hexagonal antiperovskite NaBa3N (under biaxial strain of -3% in the (10-10) plane, other dimensions fixed) was studied in PBEsol, where its density of states within about 0.2 eV of the Fermi energy equals 0.739 states/eV per atom, its total energy per atom referenced to zero strain equals 8.239 meV/atom and its mean in-plane normal stress in the tension-positive convention equals -1.062 GPa.

hexagonal RuCuGa6 [P-6m2, hexagonal] was studied in PBEsol (remark: doubtful), where its density of states within about 0.2 eV of the Fermi energy equals 0.400 states/eV per atom.

Hf2Ag [I4/mmm] was studied in RPBE, where its density of states within about 0.2 eV of the Fermi energy equals 0.418 states/eV per atom and its ⟨v_F⟩ equals 4.526 10⁵ m/s.

SrPtIn2 [Cmcm] (+4.5% shear strain between [001] and [100]) was studied in PBE, where its density of states within about 0.2 eV of the Fermi energy equals 0.442 states/eV per atom, its total energy per atom referenced to zero strain equals 7.873 meV/atom and its τ equals 2.213 GPa.